Computed values

crystal, space group, method, remark, magnetization M [μB/atom]
CoY3O6, #36, hybrid DFT (HSE06), the magnetic order is undecided, 0.4
Nb4LaO6, #123, DFT (r2SCAN), -, 0.0
β-ferrous molybdate, -, r²SCAN+U, -, 0.0
Fe8Co3ZnO16, #8, r²SCAN+U, -, 0.7
LaRh3Ge2, P6/mmm, r²SCAN+rVV10, -, 0.0
Sn3Ti12ZrO32, #5, r²SCANh, -, 0.0
Ce2NiGa10, I4/mmm, DFT (r2SCAN), the magnetic order is undecided, 0.0
Pt5Mg, #65, DFT (r2SCAN), -, 0.0